DFT results

compound  symmetry  functional  valence-band density-of-states effective mass [m₀]  N$_v$ at 300 K [cm⁻³]  valence-band separation E$_{v1}$ − E$_{v2}$ within the VBM spin channel [eV]
triclinic Fe(O$_2$)F$_2$  P$\bar{1}$  r2SCAN+U+rVV10  22  2.6e+21  1.08